DFT results

We ran r2SCAN+rVV10 with HSE06 band edges on the cubic InP(110)/cubic InSb(110) interface and found that its valence band lineup (InP measured from InSb) is -0.599 eV and its conduction band lineup (InP measured from InSb) is 0.694 eV.

When the orthorhombic LaYO$_3$(110)/orthorhombic RbO(011) interface, lattice match 3 is calculated with r2SCAN+rVV10 with HSE06 band edges, the valence band lineup (LaYO$_3$ measured from RbO) is -1.39 eV and the conduction band lineup (LaYO$_3$ measured from RbO) is 1.46 eV.

When Pnma NdRhO3(001) on Fd-3m Si(100), fit 2 is calculated with r2SCAN+rVV10 with HSE06 band edges (remark: 4f levels left out), the valence band lineup (NdRhO$_3$ measured from Si) is -0.912 eV and the conduction band lineup (NdRhO$_3$ measured from Si) is 0.235 eV.

When the cubic RbCl(100)/orthorhombic SrH$_2$(001) interface, lattice match 2 is calculated with r2SCAN+rVV10 with HSE06 band edges, the valence band lineup (RbCl measured from SrH$_2$) is -2.45 eV and the conduction band lineup (RbCl measured from SrH$_2$) is -0.371 eV.